DFT results

crystal & system & theory & remark & quadrupole coupling eQVzz/h of ⁷⁵As [MHz] & field-gradient asymmetry η & net spin on the atom (in its Voronoi cell) [electrons] & net s spin on the atom (in its PAW sphere) [electrons] & net d spin on the atom (in its PAW sphere) [electrons] \\
\hline
ZB gallium(III) arsenide & H$_{\mathrm{i}}$ defect, charge 0, spin 1/2, about C3v symmetry, nucleus: As with 4 Ga at 2.43 to 2.46 Å, 3.63 Å from the atom with the most spin, mean of 3 alike & HSE06 & this charge is never the stable one & -13.3 & 0.11 & 0.013 & 0.002 & 0.001 \\